Formula & Case & Functional & Remark & Result \\
\hline
ZrO$_2$($\bar{1}$11) (monoclinic, hydroxylated, bridging OH at 4.5 nm⁻²) & Se atom (in HSe; bonded to H, and to Zr of the surface; accepting 2 H bonds from O) of reacted H2Se (split into HSe (on Zr) and H (on O)), coverage 0.75 per nm² & HSE06 ΔSCF on r2SCAN+rVV10 geometries & its lab check passed, but had no case like this; its calibration, in a metal, may not carry over; other products may be lower & E$_B$(Se 3d5/2) (adsorbate-free surface E$_{vac}$ = 0, calibrated to one experimental line) 58.87 eV \\
bare Co(0001) & Se atom (bonded to 3 Co of the surface) of reacted H2Se (split into Se (on Co) and 2 × H (on Co)), coverage 1.19 per nm² & RPBE ΔSCF on r2SCAN+rVV10 geometries & its lab check passed, but had no case like this; its calibration, in a metal, may not carry over; other products may be lower & binding energy of the Se 3d5/2 photoemission line (zero at the Fermi level, calibrated using one measured line) 53.43 eV \\